DFT results

When an antimony contact on boron phosphide (110) is calculated with r²SCAN, the interfacial energy γ is 1.56 J/m².
We ran r²SCAN with HSE06 band edges on a titanium monosilicide contact on Cd2SeTe (110) (remark: this method failed a lab check: a barrier's change between two contacts on one III–V crystal; this method failed a lab check: a barrier's change between two nitrides or other such compounds on Si or Ge) and found that its barrier height Φ_Bn is -0.07 eV and its barrier height Φ_Bp is 1.16 eV.
We ran r²SCAN+rVV10 on I-42d CuPN2(101) on F-43m CdSe(110) and found that its interfacial work of separation is 0.94 J/m², its minimum atom–atom distance between film and substrate is 2.17 Å and its dipole potential step across the interface is -0.17 eV.
We ran r²SCAN on a titanium disilicide contact on aluminum antimonide (001) and found that its interfacial energy γ is 1.32 J/m².
We ran r²SCAN with hybrid band edges on a gallium nitride channel with an Y0.9Ti0.1O1.55 dielectric (remark: a learned potential made the glass) and found that its VBO (barrier for holes) is 0.994 eV.
When chalcopyrite copper indium telluride (001) deposited on zinc-blende zinc telluride (100), coincidence cell 2 is calculated with HSE06 (remark: not checked against measurements), the valence-band edge of CuInTe2 above that of ZnTe is 0.52 eV and the conduction-band edge of CuInTe2 above that of ZnTe is -0.69 eV.
When the interface of aluminum antimonide with indium arsenide on a (110) AlSb substrate is calculated with HSE06+SOC, the conduction-band edge of InAs above that of AlSb is -1.552 eV, the valence-band edge of AlSb above that of InAs is 0.145 eV, the calculated bandgap of AlSb is 1.543 eV and the calculated bandgap of InAs is 0.135 eV. In experiments on the interface of AlSb with InAs, the conduction band offset is 1.35 eV (in size) and the valence band offset is 0.18 eV (in size, film, strained InAs grown on AlSb, X-ray photoemission spectroscopy).
We ran r²SCAN+rVV10 on the trigonal selenium (10-10)/monoclinic niobium pentoxide (001) interface and found that its interfacial work of separation is 0.29 J/m², its minimum atom–atom distance between film and substrate is 2.78 Å and its dipole potential step across the interface is -0.45 eV.
We ran r²SCAN+rVV10 on Cmcm BaPd(010) on C2/m Sc2Si2O7(010) and found that its minimum atom–atom distance between film and substrate is 2.61 Å and its dipole potential step across the interface is -0.29 eV.
When a palladium ditelluride contact on gallium nitride (000-1) is calculated with r²SCAN with HSE06 band edges (remark: this method failed its lab check), the barrier height Φ_Bn is 2.05 eV and the barrier height Φ_Bp is 1.10 eV.
We ran r²SCAN+rVV10 on the cubic hafnium nitride (100)/hexagonal beryllium oxide (11-20) interface and found that its minimum atom–atom distance between film and substrate is 1.85 Å and its dipole potential step across the interface is -0.94 eV.
When monoclinic Ag2ZnSiO4 (010) deposited on tetragonal zirconia (100) is calculated with r²SCAN+rVV10 with HSE06 band edges, the valence-band edge of Ag2ZnSiO4 above that of ZrO2 is 0.76 eV and the conduction-band edge of Ag2ZnSiO4 above that of ZrO2 is -2.75 eV.
We ran r²SCAN+rVV10 with HSE06 band edges on the cubic nickel monoaluminide (110)/cubic cadmium selenide (110) interface (remark: this method failed a lab check: a barrier's change between two metals on one substrate) and found that its barrier height Φ_Bn is -0.30 eV and its barrier height Φ_Bp is 1.69 eV.
We ran r²SCAN with HSE06 band edges on crystalline TiW/alumina (remark: a learned potential made the glass; doubtful) and found that its barrier height Φ_Bp is 3.93 eV.
When amorphous Y0.6Zn0.4O1.3 on GaN is calculated with r²SCAN with hybrid band edges (remark: a learned potential made the glass; this method failed a lab check: barrier for electrons), the CBO (Y0.6Zn0.4O1.3 relative to GaN) is 0.399 eV.
We ran r²SCAN with HSE06 band edges on largely disordered Ni3Sr on amorphous Al2O3 with 2 O/nm² between them (remark: a learned potential made the glass; doubtful) and found that its barrier height Φ_Bp is 4.827 eV.
We ran r²SCAN with HSE06 band edges on a ZrPt3 contact on cadmium selenide (0001) (remark: this method failed its lab check) and found that its barrier height Φ_Bn is -0.41 eV and its barrier height Φ_Bp is 1.83 eV.
When La in place of Co at the interface of CoSi2(001) on Si(001), sevenfold (1.69×10¹⁴ per cm²) is calculated with HSE06 (remark: another sort of site lies lower; an idealized interface; the same calculation in r2SCAN failed its lab check), the n-type Schottky barrier height is 0.19 eV and the hole Schottky barrier height is 0.96 eV.
We ran r²SCAN+rVV10 on Im-3m Fe(110) on Pm-3m HoHg(110) and found that its interfacial work of separation is 2.96 J/m², its minimum atom–atom distance between film and substrate is 2.54 Å and its Φ(Fe) − Φ(HoHg) is 0.82 eV.
When Rh(111) on ZnF2(110) (rutile structure) is calculated with r²SCAN+rVV10 (remark: this method failed a lab check: a work of adhesion's change between two substrates), the interfacial work of separation is 0.82 J/m², the W_adh (upper limit 2 × metal surface energy) is 0.82 J/m² and the equilibrium wetting angle θ_eq is 134 °.
When C49-TiSi2 on 4H-SiC(000-1) is calculated with r²SCAN, the interfacial energy γ is 1.39 J/m².
When Co3Rh on amorphous ZrO2 is calculated with r²SCAN with HSE06 band edges (remark: a learned potential made the glass; doubtful), the barrier height Φ_Bp is 3.433 eV.
When zinc-blende aluminum antimonide (100) deposited on tetragonal cadmium tin arsenide (100), coincidence cell 3 is calculated with r²SCAN+rVV10 with dielectric-dependent hybrid r²SCAN band edges (remark: not checked against measurements), the valence-band edge of AlSb above that of CdSnAs2 is 0.08 eV and the conduction-band edge of AlSb above that of CdSnAs2 is 1.57 eV.
When I41/a BaMoO4(001) on Aem2 Bi2TeO5(100) is calculated with r²SCAN+rVV10, the interfacial work of separation is 0.52 J/m², the minimum atom–atom distance between film and substrate is 2.73 Å and the dipole potential step across the interface is 0.26 eV.
We ran r²SCAN+rVV10 on Pbcn Mo2C(101) on Fm-3m HfO2(111) (remark: this method failed a lab check: work of separation) and found that its interfacial work of separation is 1.69 J/m².
When the tetragonal silver aluminum sulfide (101)/orthorhombic silver thioarsenate (010) interface is calculated with r²SCAN+rVV10, the interfacial work of separation is 0.47 J/m², the minimum atom–atom distance between film and substrate is 2.50 Å and the dipole potential step across the interface is 0.18 eV.
We ran r²SCAN+rVV10 with HSE06 band edges on cubic lead selenide (100) deposited on orthorhombic YCuS2 (100) and found that its valence-band edge of PbSe above that of YCuS2 is 1.11 eV.
When the calcium fluoride (110)/titanium nitride (001) interface is calculated with r²SCAN+rVV10 with HSE06 band edges, the barrier height Φ_Bn is 2.50 eV.
We ran r²SCAN on a TaNi2 contact on 6H-SiC (000-1) and found that its interfacial energy γ is 1.64 J/m².
We ran r²SCAN+rVV10 on the orthorhombic nickel germanide (001)/cubic bismuth orthosilicate (100) interface and found that its minimum atom–atom distance between film and substrate is 1.84 Å and its dipole potential step across the interface is 0.84 eV.
We ran r²SCAN with HSE06 band edges on a VSn2 contact on germanium (111) (remark: this method failed its lab check) and found that its barrier height Φ_Bn is 0.70 eV and its barrier height Φ_Bp is -0.04 eV.
When Ga in place of Ge at the interface of Al(001) on Ge(001) (1.55×10¹⁴ per cm²) is calculated with HSE06 (remark: an idealized interface; the same calculation in r2SCAN failed its lab check), the n-type Schottky barrier height is 0.53 eV and the hole Schottky barrier height is 0.22 eV.